First-principles data

When one impact of a neutral 50 eV Ar atom on bare Mo(110) (incident at 75° from the normal, on a line that passes 1.79 Å from Mo at the top and 1.24 Å from Mo at the top, slab at 0 K, depths below the host's highest atom, negative above it) is calculated with r2SCAN molecular dynamics (remark: one trajectory, not a mean), the projectile depth position (t = 25.9 fs) is -3.18 angstrom, the projectile depth position (t = 30.1 fs) is -3.01 angstrom, the projectile depth position (t = 61.4 fs) is -1.93 angstrom, the projectile depth position (t = 94 fs) is -2.10 angstrom, the projectile depth position (t = 128 fs) is -3.13 angstrom and the projectile depth position (t = 161.9 fs) is -4.26 angstrom.
When one impact of a neutral 25 eV H atom on adsorbate-free buckled-dimer Si(100)-p(2×2) surface (normal incidence, impact parameters 1.79 Å to top-layer Si and 0.84 Å to Si at depth 1.4 Å, slab at 0 K, depth measured from the topmost host atom, positive inward) is calculated with r2SCAN molecular dynamics (remark: the pseudopotentials make the closest collision's repulsion too low; one trajectory, not a mean), the projectile depth position (t = 60.9 fs) is -2.28 angstrom.
We ran r2SCAN molecular dynamics on one impact of a neutral 35 eV Ar atom on GaN(0001) with 0.75 ML Cl (three per four top-layer Ga atoms) (normal incidence (polar angle 0°), impact parameter 0.1 Å to the highest atom (Cl), 0.13 Å to Cl 2.1 Å above the top and 0.40 Å to Ga at the top, slab temperature 0 K, depths below the host's topmost atom, negative above) (remark: one trajectory, not a mean) and found that its projectile depth position (t = 1 fs) is -5.77 angstrom, its projectile depth position (t = 6 fs) is -5.12 angstrom, its projectile depth position (t = 11 fs) is -4.47 angstrom, its projectile depth position (t = 16.3 fs) is -3.83 angstrom, its projectile depth position (t = 21.5 fs) is -3.34 angstrom and its projectile depth position (t = 26.1 fs) is -3.14 angstrom.
We ran r2SCAN molecular dynamics on one impact of a neutral 25 eV Ar atom on fluorinated m-HfO2(-111) slab with F coverage of 18.3 nm⁻² (incident 55° off normal, on a line 1.85 Å from F 1.2 Å above the top and 0.91 Å from F 0.9 Å above the top, slab at 0 K, depth measured down from the highest host atom, negative above it) (remark: one trajectory, not a mean) and found that its projectile depth position (t = 36.8 fs) is -2.87 angstrom, its projectile depth position (t = 42.9 fs) is -2.57 angstrom, its projectile depth position (t = 57.5 fs) is -2.21 angstrom, its projectile depth position (t = 66.9 fs) is -2.23 angstrom, its projectile depth position (t = 80.7 fs) is -2.45 angstrom and its projectile depth position (t = 130.1 fs) is -3.59 angstrom.